Calculated properties

| Crystal | Symmetry | Case | Functional | Result |
|---|---|---|---|---|
| FeCoSi | - | (010) film, about 7 Å thick, with Rh for the outermost Co | HSE06 | near-Fermi-level density of states (DOS, window half-width ≈ 0.2 eV) 0.153 states/eV per atom; spin polarization near the Fermi level 33.78 %; highest spin magnetic moment among all atomic sites 3.262 Bohr magnetons |
| Rh₄Ni (101) | I4/mmm, no. 139 | 7.9 Å thick layer | PBEsol | near-Fermi-level density of states (DOS, window half-width ≈ 0.2 eV) 1.835 states/eV per atom |
| Co₈In (001) | I4/mmm, no. 139 | 5.3 Å thick layer | PBEsol | near-Fermi-level density of states (DOS, window half-width ≈ 0.2 eV) 1.399 states/eV per atom; spin polarization near the Fermi level -74.73 %; highest spin magnetic moment among all atomic sites 1.818 Bohr magnetons |
| ScNiCu | I4mm | (110) surface, 11.3 Å film | HLE17 | near-Fermi-level density of states (DOS, window half-width ≈ 0.2 eV) 0.645 states/eV per atom |